## adsorbed Mo(PF3)6 on tetragonal MoSi2(112) (Si termination, 2.4 Cl/nm² preadsorbed), simulation cell of 1.65 nm² in the surface plane
optB88-vdW//rev-vdW-DF2 results
remark: the same calculation in rev-vdW-DF2 missed its lab check on clean surfaces
adsorption energy (negative values indicate binding): -0.89 eV
ΔE_ads relative to the clean surface (positive = weaker adsorption): -0.15 eV

## Mo [Im-3m], free-standing 1.18 nm thick (111) film, 13 atomic layers, with 5.8 N atoms/nm² adsorbed in an ordered layer on the top face, 300 K, current along [10-1], by projection on atomic spheres
r2SCAN meta-GGA results
ballistic conductance fraction on the N adatoms: 1.3 %
relative contribution of atomic layer 1 from the top to the ballistic conductance: 12.0 %
relative contribution of atomic layer 2 from the top to the ballistic conductance: 9.4 %
relative contribution of atomic layer 3 from the top to the ballistic conductance: 9.0 %
relative contribution of atomic layer 4 from the top to the ballistic conductance: 7.5 %
relative contribution of atomic layer 5 from the top to the ballistic conductance: 5.4 %

## argutite (germanium dioxide), Al_Ge-Al_Ge complex, charge 0, spin 1, about Cs symmetry, nucleus: O with 3 Ge at 1.89 to 1.90 Å, 4.84 Å from the atom with the most spin, mean of 2 alike
r2SCAN on HSE06 geometries results
nuclear quadrupole coupling constant of ¹⁷O: 7.13 MHz
N↑ − N↓ in the atom's Voronoi cell: 0.037 electrons

## gaseous YCl3(PMe3), name: trichloro(trimethylphosphine)yttrium
ωB97M-V//ωB97X-D3(BJ) results
cation relaxation energy (E_relaxed − E_neutral geometry): -1.44 eV